r2SCAN predicts that the As_Si–C_O center in low quartz (SiO2) (net magnetization 0 μB (q = -1), 1 μB (q = -2), metastable geometry for q = -1) (remark: it has rearranged away from the named sites; one charge is never the lowest (negative U); the pair isn't bound at some charges; such values missed their lab check) has an energy released on relaxing charge state -1 from the equilibrium geometry of charge state -2 to its own of 2.02 eV, a Huang–Rhys S of the final charge state -1 after a vertical transition at the geometry of charge state -2 of 71, an effective harmonic phonon energy of the q = -1 potential energy curve in the -1/-2 configuration coordinate diagram of 25 meV, an effective harmonic phonon energy of the q = -2 potential energy curve in the -1/-2 configuration coordinate diagram of 27 meV and an emission linewidth at 0 K for hole capture by the -2 charge state of 0.59 eV.
HISS predicts that Al on Ga's site next to a vacancy of Ga in InGaZnO4 in P2/m (with its cations ordered, net spin 1 μB at charge -2 and 0 μB at charge -3, in a metastable form at charge -3) (remark: such values missed their lab check) has an energy released on relaxing charge state -2 from the equilibrium geometry of charge state -3 to its own of 1.33 eV, a Huang–Rhys S of the final charge state -2 after a vertical transition at the geometry of charge state -3 of 50, an effective harmonic phonon energy of the q = -2 potential energy curve in the -2/-3 configuration coordinate diagram of 23 meV, an energy released on relaxing charge state -3 from the equilibrium geometry of charge state -2 to its own of 1.55 eV, a Huang–Rhys S of the final charge state -3 after a vertical transition at the geometry of charge state -2 of 58 and an effective harmonic phonon energy of the q = -3 potential energy curve in the -2/-3 configuration coordinate diagram of 24 meV.
HISS predicts that the Nb_Hf–Si_Hf center in monoclinic HfO2 (total spin moment of 1 μB in the +2 charge state and 0 μB in the +1 charge state) (remark: the same atoms are lower as another defect; such values missed their lab check) has an energy released on relaxing charge state +2 from the equilibrium geometry of charge state +1 to its own of 1.34 eV, a Huang–Rhys S of the final charge state +2 after a vertical transition at the geometry of charge state +1 of 39, an effective harmonic phonon energy of the q = +2 potential energy curve in the +2/+1 configuration coordinate diagram of 29 meV, an energy released on relaxing charge state +1 from the equilibrium geometry of charge state +2 to its own of 1.56 eV, a Huang–Rhys S of the final charge state +1 after a vertical transition at the geometry of charge state +2 of 43 and an effective harmonic phonon energy of the q = +1 potential energy curve in the +2/+1 configuration coordinate diagram of 32 meV.
HSE06 gives Zn_Ti in tetragonal SrTiO3 in I4/mcm, No. 140 (total spin moment of 0 μB in the 0 charge state and 1 μB in the -1 charge state) (remark: one charge is never the lowest (negative U); depends on the cell's size; may include a distortion of the host itself; from an extrapolated curve; such values missed their lab check) an energy released on relaxing charge state 0 from the equilibrium geometry of charge state -1 to its own of 3.11 eV and an energy released on relaxing charge state -1 from the equilibrium geometry of charge state 0 to its own of 4.10 eV.
r2SCAN predicts that Re_Mg in rock-salt MgO (total spin moment of 2 μB in the +1 charge state and 1 μB in the 0 charge state) (remark: such values missed their lab check) has an energy released on relaxing charge state +1 from the equilibrium geometry of charge state 0 to its own of 1.17 eV, a Huang–Rhys S of the final charge state +1 after a vertical transition at the geometry of charge state 0 of 15, an effective harmonic phonon energy of the q = +1 potential energy curve in the +1/0 configuration coordinate diagram of 76 meV, an energy released on relaxing charge state 0 from the equilibrium geometry of charge state +1 to its own of 1.17 eV, a Huang–Rhys S of the final charge state 0 after a vertical transition at the geometry of charge state +1 of 15 and an effective harmonic phonon energy of the q = 0 potential energy curve in the +1/0 configuration coordinate diagram of 75 meV.
HSE06 gives the S_O–V_O center in wurtzite ZnO (total spin moment of 1 μB in the +1 charge state and 0 μB in the 0 charge state) (remark: one charge is never the lowest (negative U); such values missed their lab check) an energy released on relaxing charge state +1 from the equilibrium geometry of charge state 0 to its own of 1.00 eV, a Huang–Rhys S of the final charge state +1 after a vertical transition at the geometry of charge state 0 of 57, an effective harmonic phonon energy of the q = +1 potential energy curve in the +1/0 configuration coordinate diagram of 15 meV, an energy released on relaxing charge state 0 from the equilibrium geometry of charge state +1 to its own of 1.06 eV, a Huang–Rhys S of the final charge state 0 after a vertical transition at the geometry of charge state +1 of 46 and an effective harmonic phonon energy of the q = 0 potential energy curve in the +1/0 configuration coordinate diagram of 20 meV.
HSE06 gives Se on O's site in β-Ga2O3 in C2/m (on the O site with 4 Ga neighbours at a mean 2.01 Å, net spin 1 μB at charge +5 and 0 μB at charge +4) (remark: it has rearranged away from the named sites; one charge is never the lowest (negative U); an unsure charge correction; such values missed their lab check) an energy released on relaxing charge state +5 from the equilibrium geometry of charge state +4 to its own of 1.21 eV, a Huang–Rhys S of the final charge state +5 after a vertical transition at the geometry of charge state +4 of 35, an effective harmonic phonon energy of the q = +5 potential energy curve in the +5/+4 configuration coordinate diagram of 29 meV, an energy released on relaxing charge state +4 from the equilibrium geometry of charge state +5 to its own of 1.47 eV, a Huang–Rhys S of the final charge state +4 after a vertical transition at the geometry of charge state +5 of 40 and an effective harmonic phonon energy of the q = +4 potential energy curve in the +5/+4 configuration coordinate diagram of 32 meV.
DD-r2SCAN gives Sc on Hf's site in HfSiO4 in I41/amd (net spin 1 μB at charge 0 and 0 μB at charge -1) (remark: the same atoms are lower as another defect; from an extrapolated curve; such values missed their lab check) an energy released on relaxing charge state 0 from the equilibrium geometry of charge state -1 to its own of 1.14 eV and a Huang–Rhys S of the final charge state 0 after a vertical transition at the geometry of charge state -1 of 29.
DD-r2SCAN gives As_O in bixbyite In2O3 in Ia-3, No. 206 (total spin moment of 1 μB in the +4 charge state and 0 μB in the +3 charge state) (remark: it has rearranged away from the named sites; one charge is never the lowest (negative U); such values missed their lab check) an energy released on relaxing charge state +4 from the equilibrium geometry of charge state +3 to its own of 1.00 eV, a Huang–Rhys S of the final charge state +4 after a vertical transition at the geometry of charge state +3 of 49, an effective harmonic phonon energy of the q = +4 potential energy curve in the +4/+3 configuration coordinate diagram of 17 meV, an energy released on relaxing charge state +3 from the equilibrium geometry of charge state +4 to its own of 1.05 eV, a Huang–Rhys S of the final charge state +3 after a vertical transition at the geometry of charge state +4 of 46 and an effective harmonic phonon energy of the q = +3 potential energy curve in the +4/+3 configuration coordinate diagram of 19 meV.
HISS predicts that the As_Ge–P_Ge center in alpha-Ge (total spin moment of 0 μB in the +2 charge state and 1 μB in the +1 charge state) (remark: the pair isn't bound at some charges; such values missed their lab check) has an energy released on relaxing charge state +2 from the equilibrium geometry of charge state +1 to its own of 0.41 eV, a Huang–Rhys S of the final charge state +2 after a vertical transition at the geometry of charge state +1 of 20, an effective harmonic phonon energy of the q = +2 potential energy curve in the +2/+1 configuration coordinate diagram of 21 meV and an effective harmonic phonon energy of the q = +1 potential energy curve in the +2/+1 configuration coordinate diagram of 16 meV.
r2SCAN predicts that the C_Si–Mg_Si center in 4H-SiC (h and k Si sites, moment 2 μB for q = 0 and 1 μB for q = -1, metastable structure for q = -1) (remark: the spin is unsure; such values missed their lab check) has an energy released on relaxing charge state 0 from the equilibrium geometry of charge state -1 to its own of 0.21 eV, a Huang–Rhys S of the final charge state 0 after a vertical transition at the geometry of charge state -1 of 2.9, an effective harmonic phonon energy of the q = 0 potential energy curve in the 0/-1 configuration coordinate diagram of 57 meV, an energy released on relaxing charge state -1 from the equilibrium geometry of charge state 0 to its own of 0.26 eV, a Huang–Rhys S of the final charge state -1 after a vertical transition at the geometry of charge state 0 of 3.3 and an effective harmonic phonon energy of the q = -1 potential energy curve in the 0/-1 configuration coordinate diagram of 67 meV.
HISS predicts that Cd_Sn in rutile SnO2 (total spin moment of 2 μB in the 0 charge state and 1 μB in the -1 charge state) (remark: such values missed their lab check) has an energy released on relaxing charge state 0 from the equilibrium geometry of charge state -1 to its own of 1.09 eV and an energy released on relaxing charge state -1 from the equilibrium geometry of charge state 0 to its own of 1.42 eV.
r2SCAN predicts that Cl_O in monoclinic ZrO2 in P2_1/c, No. 14 (O site in a shell of 3 Zr, mean radius 2.09 Å, charge states 0 and -1 with net moments of 1 μB and 0 μB respectively) (remark: one charge would lose its carrier to a band; such values missed their lab check) has an energy released on relaxing charge state 0 from the equilibrium geometry of charge state -1 to its own of 0.36 eV, a Huang–Rhys S of the final charge state 0 after a vertical transition at the geometry of charge state -1 of 6.1, an effective harmonic phonon energy of the q = 0 potential energy curve in the 0/-1 configuration coordinate diagram of 30 meV, an energy released on relaxing charge state -1 from the equilibrium geometry of charge state 0 to its own of 0.30 eV, a Huang–Rhys S of the final charge state -1 after a vertical transition at the geometry of charge state 0 of 4.4 and an effective harmonic phonon energy of the q = -1 potential energy curve in the 0/-1 configuration coordinate diagram of 22 meV.
HSE06 predicts that the C_O–V_O center in alpha-Al2O3 (total spin moment of 0 μB in the 0 charge state and 1 μB in the -1 charge state) (remark: a lower electronic state was found; such values missed their lab check) has an energy released on relaxing charge state 0 from the equilibrium geometry of charge state -1 to its own of 1.37 eV, a Huang–Rhys S of the final charge state 0 after a vertical transition at the geometry of charge state -1 of 25, an effective harmonic phonon energy of the q = 0 potential energy curve in the 0/-1 configuration coordinate diagram of 46 meV, an energy released on relaxing charge state -1 from the equilibrium geometry of charge state 0 to its own of 1.43 eV, a Huang–Rhys S of the final charge state -1 after a vertical transition at the geometry of charge state 0 of 27 and an effective harmonic phonon energy of the q = -1 potential energy curve in the 0/-1 configuration coordinate diagram of 45 meV.
r2SCAN predicts that Ti on Ga's site in zinc-blende GaSb in F-43m (net spin 1 μB at charge 0 and 2 μB at charge -1) (remark: such values missed their lab check) has an energy released on relaxing charge state 0 from the equilibrium geometry of charge state -1 to its own of 0.04 eV, a Huang–Rhys S of the final charge state 0 after a vertical transition at the geometry of charge state -1 of 3.0, an effective harmonic phonon energy of the q = 0 potential energy curve in the 0/-1 configuration coordinate diagram of 13 meV, an energy released on relaxing charge state -1 from the equilibrium geometry of charge state 0 to its own of 0.04 eV, a Huang–Rhys S of the final charge state -1 after a vertical transition at the geometry of charge state 0 of 2.9 and an effective harmonic phonon energy of the q = -1 potential energy curve in the 0/-1 configuration coordinate diagram of 14 meV.
r2SCAN predicts that interstitial Ca in diamond cubic Si in Fd-3m (net spin 0 μB at charge +2 and 1 μB at charge +1) (remark: depends on the cell's size; from an extrapolated curve; such values missed their lab check) has an energy released on relaxing charge state +1 from the equilibrium geometry of charge state +2 to its own of 0.01 eV and a Huang–Rhys S of the final charge state +1 after a vertical transition at the geometry of charge state +2 of 0.48.
HSE06 predicts that Be on Ga's site next to a vacancy of Ga in wurtzite GaN in P63mc (net spin 1 μB at charge +1 and 0 μB at charge 0, in a metastable form at charge 0) (remark: the same atoms are lower as another defect; such values missed their lab check) has an energy released on relaxing charge state +1 from the equilibrium geometry of charge state 0 to its own of 0.68 eV, a Huang–Rhys S of the final charge state +1 after a vertical transition at the geometry of charge state 0 of 15, an effective harmonic phonon energy of the q = +1 potential energy curve in the +1/0 configuration coordinate diagram of 41 meV, an energy released on relaxing charge state 0 from the equilibrium geometry of charge state +1 to its own of 0.70 eV, a Huang–Rhys S of the final charge state 0 after a vertical transition at the geometry of charge state +1 of 15 and an effective harmonic phonon energy of the q = 0 potential energy curve in the +1/0 configuration coordinate diagram of 43 meV.
r2SCAN predicts that Sc_Y in C-type Y2O3 (Y site in a shell of 6 O, mean radius 2.28 Å, charge states 0 and -1 with net moments of 0 μB and 1 μB respectively) (remark: from an extrapolated curve; such values missed their lab check) has an energy released on relaxing charge state -1 from the equilibrium geometry of charge state 0 to its own of 1.21 eV and a Huang–Rhys S of the final charge state -1 after a vertical transition at the geometry of charge state 0 of 33.
HSE06 predicts that B_Be in wurtzite BeO (net magnetization 1 μB (q = -2), 0 μB (q = -3), metastable geometry for q = -3) (remark: it has rearranged away from the named sites; one charge is never the lowest (negative U); such values missed their lab check) has an energy released on relaxing charge state -2 from the equilibrium geometry of charge state -3 to its own of 2.03 eV, a Huang–Rhys S of the final charge state -2 after a vertical transition at the geometry of charge state -3 of 30, an effective harmonic phonon energy of the q = -2 potential energy curve in the -2/-3 configuration coordinate diagram of 61 meV, an energy released on relaxing charge state -3 from the equilibrium geometry of charge state -2 to its own of 1.87 eV, a Huang–Rhys S of the final charge state -3 after a vertical transition at the geometry of charge state -2 of 26 and an effective harmonic phonon energy of the q = -3 potential energy curve in the -2/-3 configuration coordinate diagram of 64 meV.
DD-r2SCAN predicts that V_W in 2H-WS2 in P6_3/mmc, No. 194 (total spin moment of 2 μB in the -2 charge state and 1 μB in the -3 charge state) (remark: the spin is unsure; an unsure charge correction; such values missed their lab check) has an energy released on relaxing charge state -2 from the equilibrium geometry of charge state -3 to its own of 0.07 eV, a Huang–Rhys S of the final charge state -2 after a vertical transition at the geometry of charge state -3 of 4.0, an effective harmonic phonon energy of the q = -2 potential energy curve in the -2/-3 configuration coordinate diagram of 17 meV, an energy released on relaxing charge state -3 from the equilibrium geometry of charge state -2 to its own of 0.06 eV, a Huang–Rhys S of the final charge state -3 after a vertical transition at the geometry of charge state -2 of 3.4 and an effective harmonic phonon energy of the q = -3 potential energy curve in the -2/-3 configuration coordinate diagram of 17 meV.
DD-r2SCAN gives Si_B in c-BN (total spin moment of 0 μB in the +1 charge state and 1 μB in the 0 charge state) (remark: one charge is never the lowest (negative U); such values missed their lab check) an energy released on relaxing charge state +1 from the equilibrium geometry of charge state 0 to its own of 0.92 eV, a Huang–Rhys S of the final charge state +1 after a vertical transition at the geometry of charge state 0 of 9.9, an effective harmonic phonon energy of the q = +1 potential energy curve in the +1/0 configuration coordinate diagram of 85 meV, an effective harmonic phonon energy of the q = 0 potential energy curve in the +1/0 configuration coordinate diagram of 55 meV and an emission linewidth at 0 K for hole capture by the 0 charge state of 0.82 eV.
HSE06 predicts that the Hf_Si–V_N center in β-Si3N4 in P6_3/m, No. 176 (N site, CN = 3 (Si), d_avg = 1.73 Å, M = 0 μB (q = -1), 1 μB (q = -2), metastable at q = -2) (remark: such values missed their lab check) has an energy released on relaxing charge state -1 from the equilibrium geometry of charge state -2 to its own of 0.66 eV, a Huang–Rhys S of the final charge state -1 after a vertical transition at the geometry of charge state -2 of 12, an effective harmonic phonon energy of the q = -1 potential energy curve in the -1/-2 configuration coordinate diagram of 44 meV, an energy released on relaxing charge state -2 from the equilibrium geometry of charge state -1 to its own of 0.64 eV, a Huang–Rhys S of the final charge state -2 after a vertical transition at the geometry of charge state -1 of 11 and an effective harmonic phonon energy of the q = -2 potential energy curve in the -1/-2 configuration coordinate diagram of 44 meV.
r2SCAN predicts that the P_Si–V_Ge center in zinc-blende Si0.5Ge0.5 (ordered compound, not a random alloy, M_tot(q = -1) = 0 μB, M_tot(q = -2) = 1 μB) (remark: the same atoms are lower as another defect; one charge would lose its carrier to a band; such values missed their lab check) has an energy released on relaxing charge state -1 from the equilibrium geometry of charge state -2 to its own of 0.12 eV, a Huang–Rhys S of the final charge state -1 after a vertical transition at the geometry of charge state -2 of 8.2, an effective harmonic phonon energy of the q = -1 potential energy curve in the -1/-2 configuration coordinate diagram of 15 meV, an energy released on relaxing charge state -2 from the equilibrium geometry of charge state -1 to its own of 0.09 eV, a Huang–Rhys S of the final charge state -2 after a vertical transition at the geometry of charge state -1 of 7.7 and an effective harmonic phonon energy of the q = -2 potential energy curve in the -1/-2 configuration coordinate diagram of 12 meV.
DD-r2SCAN gives the B_Al–H_i center in wurtzite AlN (net magnetization 1 μB (q = 0), 0 μB (q = -1), metastable geometry for q = 0) (remark: one charge is never the lowest (negative U); such values missed their lab check) an energy released on relaxing charge state 0 from the equilibrium geometry of charge state -1 to its own of 0.88 eV, a Huang–Rhys S of the final charge state 0 after a vertical transition at the geometry of charge state -1 of 13, an effective harmonic phonon energy of the q = 0 potential energy curve in the 0/-1 configuration coordinate diagram of 62 meV, an energy released on relaxing charge state -1 from the equilibrium geometry of charge state 0 to its own of 0.90 eV, a Huang–Rhys S of the final charge state -1 after a vertical transition at the geometry of charge state 0 of 13 and an effective harmonic phonon energy of the q = -1 potential energy curve in the 0/-1 configuration coordinate diagram of 65 meV.